1. O8Ti3W [Immm]: r2SCAN meta-GGA net magnetic moment μ 0.16 μ_B/atom
2. CoNi2Zn [P4/mmm]: r2SCAN+rVV10 (remark: doubtful: it relaxed to a cell whose proportions differ from the given one's by over 8%) net magnetic moment μ 0.71 μ_B/atom
3. FeNi4Pd4 [I4/mmm]: DFT (PBEsol) net magnetic moment μ 0.77 μ_B/atom
4. AsMn3 [Pm-3n]: r2SCAN meta-GGA net magnetic moment μ 2.73 μ_B/atom
5. Co5Ni3 [Cmmm]: DFT (PBEsol) net magnetic moment μ 1.24 μ_B/atom
6. MnCoPd2Ni2 [P2/m], +1.5% uniaxial strain along [010]: HISS (remark: doubtful: it relaxed to a cell whose proportions differ from the given one's by over 8%) net magnetic moment μ 1.52 μ_B/atom
7. Cr3MnSe8 [R-3m], -4.5% biaxial strain in the (0001) plane: rev-vdW-DF2+SOC net magnetic moment μ 0.78 μ_B/atom
8. MnCo5Al4 [P4/mmm], at 5 GPa: DFT (PBEsol) net magnetic moment μ 0.43 μ_B/atom
9. Al2Ir3Mn [P4/mmm]: N12 (remark: not the ground state) net magnetic moment μ 0.70 μ_B/atom
10. FeLiMgO3 [Imm2], [001] axis strained uniaxially by -0.75%: LMBJ net magnetic moment μ 0.00 μ_B/atom
11. Fe2Mg4NiRhSb4 [I222]: r2SCAN meta-GGA net magnetic moment μ 0.45 μ_B/atom
12. HfIrMn [Imma]: r2SCAN meta-GGA net magnetic moment μ 0.00 μ_B/atom
13. AlNNd2O3 [I4mm]: BEEF-vdW net magnetic moment μ 0.86 μ_B/atom
14. Ni2SiO4 [Fd-3m], -1.5% uniaxial strain along [111]: HSE06 hybrid DFT net magnetic moment μ 0.57 μ_B/atom
15. MnMoNiPt [Pmmm]: PBEsol+SOC (remark: doubtful) net magnetic moment μ 0.28 μ_B/atom
16. Ag2K2S4Ti [C2]: DFT (PBEsol) net magnetic moment μ 0.03 μ_B/atom